With r2SCAN, we obtain for a Zn atom (bonded to 3 O; to 4 O without the defect; 2.53 Å from the defect) at an O vacancy (charge 0; the missing O was bonded to 1 In, 1 Ga and 2 Zn; nearest metals Ga at 1.5 Å, In at 1.9 Å, Zn at 2.2 Å, Zn at 2.5 Å and In at 3.5 Å) in amorphous InGaZnO4 generated with a cooling rate of 270 K/ps (remark: such values missed their lab check; a learned potential made the glass) an electric quadrupole interaction constant C_Q(⁶⁷Zn) of 50.0 MHz and an electric-field-gradient (EFG) asymmetry η of 0.19.

Calculations on one HF molecule in compacted amorphous SiO2 (lowest-energy interstitial site of one cell, centre 2.82 Å from the nearest pristine host atom, shortest contact with the host H···O 1.80 Å) with r2SCAN on r2SCAN+rVV10 geometries (remark: not checked against measurements; the glass is a bond-switching model) yield a dissolution energy (referenced to the free gas, negative if favorable) of -0.37 eV.